Computed values

Crystal; Symmetry; Theory; Remark; net magnetization [Bohr magnetons per atom]
Rb4SnSeCl4; C2/m; r2SCAN+rVV10; -; 0.00
Pt2Sn3; P6_3/mmc; r2SCAN; -; 0.00
LiYTe2; Fd-3m; r2SCAN; -; 0.00
Mn7ThO12; Im-3; r2SCAN; the magnetic order is undecided; 1.45
CuTa(BO3)2; P-1; HSE06; -; 0.00
aluminum metaphosphate; R32; r2SCAN+rVV10; -; 0.00
Mn5PtSn2; Amm2; r2SCAN; -; 0.00
chlorine; Cmce; r2SCAN+rVV10; -; 0.00
SrZn2As2; P63/mmc; r2SCAN; -; 0.00
TaVMn2; Fm-3m; r2SCAN; -; 0.00
La2SbI2; P-3m1; r2SCAN; -; 0.00
Ba2AgO2Cl; R-3m; r2SCAN+rVV10; -; 0.00
palladium(II) fluoride; R-3m; r2SCAN; -; 0.67
Ca3Mn2Bi2Te2; R-3m; r2SCAN; -; 0.00
Ca6NiZn3; Immm; r2SCAN; -; 0.00
La3MnN3; Cmcm; r2SCAN; -; 0.00